Q: What does DFT (r2SCAN) give for In2BNP2 in Cm (-1.5% uniaxial strain along [001])?
A: The largest In–ligand distance in the first coordination shell is 2.213 angstrom and the strain averaged over the two transverse directions is 0.522 %.

Q: What does vdW-DF3-opt1 give for Al₃MgSr in I4̄m2?
A: The average DOS within approximately ±0.2 eV of the Fermi level is 0.271 states/eV per atom.